formula, space group, method, remark, highest phonon wavenumber at q = 0 (without LO–TO splitting) [cm-1]
BaAgI₅Br, P1, GGA-PBEsol, without LO-TO splitting, 166